{"compound": "SrLuCuSe3", "space_group": "Cmcm, no. 63", "system": "(001) surface, top layer a half-occupied layer of SrCuSe, then Se", "method": "r²SCAN", "γ_surf [J/m²]": 0.61}
{"compound": "HfMoSi", "space_group": "Pnma", "system": "(101) surface, ending in HfSi over Hf", "method": "r²SCAN", "γ_surf [J/m²]": 2.51}
{"compound": "γ-Cu2V2O7", "system": "(1-10) surface, top layer Cu2O, then 3 O", "method": "r²SCAN", "γ_surf [J/m²]": 0.45}
{"compound": "Ba5Ru2O9(O2)", "space_group": "C2/c, no. 15", "system": "(110) surface, top layer Ba (out of Ba3Ru2), then O, a half-occupied layer of O, 2 O, Ba2Ru2 (out of Ba3Ru2) and 2 O", "method": "r²SCAN", "γ_surf [J/m²]": 0.78}